First-principles data

NbTaZnO6 in P2_12_12, #18, calculated at 300 K by DFT-r2SCAN -> lattice thermal conductivity κL of an individual 100 nm crystallite along the a axis 3.8 W m-1 K-1, phonon thermal conductivity in the b direction inside one 100 nm grain 2.2 W m-1 K-1, intragrain lattice thermal conductivity along c for a grain size of 100 nm 2.5 W m-1 K-1
Al2Ga4O9 in P-3c1, #165, calculated at 600 K by DFT-r2SCAN -> lattice thermal conductivity κL of an individual 100 nm crystallite along the a axis 4.3 W m-1 K-1, phonon thermal conductivity in the b direction inside one 100 nm grain 4.3 W m-1 K-1, intragrain lattice thermal conductivity along c for a grain size of 100 nm 4.7 W m-1 K-1